Computed values

Q: What does a search for other structures (r²SCAN, from learned potentials' guesses) give for Co1 P2 Ru1 (space group Pmn21, #31)?
A: The energy of the lowest competing structure found in a search relative to this crystal is -24 meV per atom.

Q: What does DFT-r2SCAN give for LaPd2Hg3 (space group P6/mmm)?
A: The ΔHf is -0.44 eV/atom.

Q: What does r²SCAN+U give for UWO6 (space group P21)?
A: The average volume per atom is 15.8 Å³/atom.

Q: What does r²SCAN+U give for Li1 Mo2 O6 (space group P-1, #2)?
A: The average volume per atom is 11.2 Å³/atom.

Q: What does DFT-r2SCAN give for As4 Co1 Ni1 (space group P21/c, #14)?
A: The compression modulus is 133 GPa.

Task: estimate the DFT-r2SCAN result for Hf2 K1 Nb2 O12 Sr3 (space group P-4m2, #115).
Answer: ΔHf -3.28 eV/atom

Task: estimate the r²SCAN+rVV10 result for Ag1 Br6 Cu1 Hg1 Zn1 (space group C2, #5).
Answer: density 5.34 g/cm3, E_hull (compound itself excluded from the hull) 37 meV per atom and cohesive energy (E_coh) 2.45 eV/atom

Q: What does DFT-HSE06 give for Cu3 S2 Se2 Ta1 (space group Cmm2, #35)?
A: The computed Eg is 2.60 eV.

Task: estimate the DFT-r2SCAN result for the (0001) surface of CaTa2O6 (space group P-3).
Answer: surface energy γ 0.78 J/m^2

Task: estimate the r²SCAN+rVV10 result for Ba2 Bi2 Sn1 (space group Immm, #71).
Answer: compression modulus 36 GPa

Task: estimate the DFT-r2SCAN result for Ba2NiO4 (space group I4/mmm).
Answer: ΔHf -2.09 eV/atom

Q: What does isotropic Eliashberg theory in r²SCAN give for Co1 Ni4 Si8 Zn2 (space group R-3m, #166) (spin-orbit: if heavy)?
A: The superconducting critical temperature Tc (isotropic Migdal–Eliashberg, r2SCAN, with any spin–orbit coupling correction) is 0.6 K.

Task: estimate the r²SCAN+U result for Co1 Li1 O4 Si1 (space group C2, #5).
Answer: compression modulus 68 GPa

Task: estimate the DFT-r2SCAN result for the (11-22) surface plane of hexagonal TiB2.
Answer: surface energy γ 3.43 J/m^2

Q: What does DFT-r2SCAN give for K1 O3 Te1 (space group I4, #79)?
A: The computed Eg is 1.17 eV.

Q: What does r²SCAN+rVV10 give for Br4 O3 Os2 (space group Pmmm, #47)?
A: The shear modulus G is 41 GPa and the E-modulus is 100 GPa.

Task: estimate the HSE06+D3 result for BaCd2Sb2 (space group Pnma).
Answer: ΔHf -0.63 eV/atom

Q: What does DFT-r2SCAN give for Ge1 Mo1 Tc2 (space group P42/mmc, #131)?
A: The average volume per atom is 14.5 Å³/atom.

Task: estimate the DFT-r2SCAN result for Ag4 Bi2 O5 (space group Pmm2, #25).
Answer: net magnetization 0.00 Bohr magnetons per atom

Task: estimate the DFT-HSE06 result for Bi3 Lu1 O6 (space group Pc, #7) (wavelength: 193).
Answer: refractive index n at 193 nm from the HSE06 band structure 2.63 and birefringence Δn (λ = 193 nm, HSE06 bands) 0.307

Q: What does DFT-r2SCAN give for SrCu8Au4Zn (space group I4/mcm)?
A: The phonon-limited resistivity at room temperature along the most conductive direction (r2SCAN) is 9.24 μΩ cm, the resistivity anisotropy ρ_max/ρ_min (r2SCAN) is 1.22, the Ziman resistivity ρe-ph at T = 77 K (r²SCAN) is 1.89 μΩ cm, the phonon-limited (1/ρ)(dρ/dT) at room temperature from r2SCAN is 0.350 % per K, the electron transport lifetime τtr at room temperature (Drude model, r2SCAN) is 19.8 fs and the intraband plasma energy at the r2SCAN level is 5.02 eV.

Task: estimate the Boltzmann equation in r²SCAN result for Co3 Ge4 Na3 O14 (space group Cm, #8) (temperature: 300).
Answer: lattice thermal conductivity (κxx + κyy + κzz)/3 at room temperature (r2SCAN, BTE) 8.63 W m⁻¹ K⁻¹, lattice thermal conductivity along the least conductive direction at room temperature (r2SCAN) 1.76 W m⁻¹ K⁻¹, κL,max/κL,min (r2SCAN, 300 K) 7.3, mean phonon Γ/ω (r2SCAN, 300 K) 1.3 % and off-diagonal share of the lattice thermal conductivity at room temperature from r2SCAN Boltzmann transport 9.58 %

Task: estimate the full matrix elements in PBEsol, on HSE06's bands result for zinc-blende BN (carriers: holes).
Answer: hole mobility μh (full matrix elements) 370 cm² V⁻¹ s⁻¹

Task: estimate the DFT-r2SCAN result for B1 C14 N1 Si16 (space group P1, #1).
Answer: ΔHf -0.30 eV/atom

Q: What does HSE06, on the structure from r²SCAN+U give for CaGdTiMoO6 (space group P21)?
A: The high-frequency dielectric constant ε∞ is 5.64.

Q: What does DFT-r2SCAN give for Ga2 Mo1 Sn1 Ta8 (space group P-3m1, #164)?
A: The average volume per atom is 17.4 Å³/atom.

Task: estimate the r²SCAN+rVV10 result for Nd1 Sb2 (space group Cmce, #64).
Answer: compression modulus 63 GPa

Q: What does DFT-r2SCAN give for Mg3 N11 Zr8 (space group R-3m, #166)?
A: The net magnetization is 0.00 Bohr magnetons per atom.

Q: What does r²SCAN, harmonic give for RuIr2ZnGa2Ge2 (space group Pnn2)?
A: The lowest Γ-point optical phonon frequency (r2SCAN, negative if imaginary) is 23 cm^-1, the r2SCAN maximum zone-center phonon frequency without the nonanalytic correction is 319 cm^-1, the r2SCAN minimum phonon frequency ω_min over cell-doubling modes (< 0 if imaginary) is 24 cm^-1, the wavenumber of the largest imaginary mode at the r²SCAN level (written as negative, 0 if absent) is 0 cm^-1, the highest r2SCAN phonon frequency is 322 cm^-1 and the mode-averaged phonon frequency ω_avg from the r2SCAN meta-GGA is 167 cm^-1.

Task: estimate the r²SCAN+rVV10 result for Ge2Te3 (space group R-3m).
Answer: intraband plasma frequency for a-axis polarisation 4.73 eV, plasma frequency for light polarized along b 4.73 eV, ωp (E ∥ c) 3.49 eV and maximum directional plasma frequency ωp,max 4.73 eV

Q: What does r²SCAN+rVV10 give for BiTaO4 (space group C2/c)?
A: The shear modulus G is 61 GPa and the E-modulus is 153 GPa.

Task: estimate the DFT-r2SCAN result for Sr4Bi2O (space group I4/mmm).
Answer: density 5.88 g/cm3, E_hull (compound itself excluded from the hull) -65 meV per atom and cohesive energy (E_coh) 3.80 eV/atom